Ba4SiCl4 in C2/m was studied in PET-MAD-S 1.6 (machine-learned potential), where its volume equals 40.3 Å³/atom.
Ga4C3 in R-3m (on the lattice of Al4C3) was studied in HSE06 hybrid DFT, where its theoretical electronic band gap equals 1.61 eV.
Sc$_2$Si$_4$O$_{11}$ in P$\bar{1}$, triclinic ([100] axis strained uniaxially by +1.6%) was studied in evGW@r²SCAN, where its theoretical electronic band gap equals 8.28 eV.
C$_2$H$_6$Zn in P2$_1$/c, monoclinic was studied in mBEEF, where its average electron effective mass equals 0.66 mₑ.
FeIrN4 in P21212 was studied in r2SCAN meta-GGA, where its density equals 10.08 g/cc, its mean NN distance equals 1.564 Å, its a-axis length equals 3.932 Å, its b equals 4.773 Å, its length of lattice vector c equals 5.338 Å and its average Ir-site bond length (6 nearest neighbors) equals 2.052 Å.
Within r2SCAN meta-GGA, Cr$_3$Pb$_2$As$_2$O$_2$ in I$\bar{4}$m2, tetragonal (biaxial ε$_∥$ = -2%, (001) plane) (remark: doubtful: it relaxed to a cell whose proportions differ from the given one's by over 8%) is found to have a volume of 17.2 Å³/atom.
CaLaGaSn in Amm2 was studied in DFT (PBEsol), where its ΔE$_f$ equals -0.68 eV atom⁻¹.
MoLiNaO$_4$ in I$\bar{4}$, tetragonal was studied in GW (G₀W₀@HSE06), where its theoretical electronic band gap equals 7.97 eV.
Within PET-OMat-S (machine-learned potential), RuMnCsO$_6$ in P$\bar{3}$1m, trigonal (remark: without LO-TO splitting) is found to have a top zone-centre optical mode of 658 cm⁻¹.
Mn$_2$InYO$_7$ in Imma, orthorhombic was studied in PBEsol+DMFT, where its largest lasting magnetic moment of any d shell in the paramagnetic regime equals 2.979 μB and its largest unscreened (instantaneous) d-shell local moment equals 3.179 μB.
Within HSE06+D3(BJ), AsTe$_2$ in R$\bar{3}$m, rhombohedral is found to have an average DOS within approximately ±0.2 eV of the Fermi level of 0.575 states/eV per atom.
Mo2TiS6 in P-31m was studied in r2SCAN meta-GGA, where its theoretical electronic band gap equals 0.00 eV.
Within MS-PBEl, Ti$_3$HfC$_2$Se$_2$ in P3m1, trigonal is found to have a volume of 14.1 Å³/atom.
Within r2SCAN meta-GGA, TiZrMo$_2$Si$_4$ in Pm, monoclinic is found to have a density of 6.114 g/cc, a mean NN distance of 2.508 Å, an a-axis length of 4.950 Å, a b of 3.878 Å, a length of lattice vector c of 6.272 Å and a lattice parameter β (conventional cell) of 91.06 degrees.
Within LDA (VWN), Al$_6$Cr$_6$Mn in Immm, orthorhombic (keeping the MnCr$_6$Ga$_6$ lattice) is found to have an average DOS within approximately ±0.4 eV of the Fermi level of 0.871 states/eV per atom and a highest spin moment of any atom of 3.214 μB.
Within HSE06 hybrid DFT, LuNiZn4 in F-43m is found to have a volume of 15.7 Å³/atom.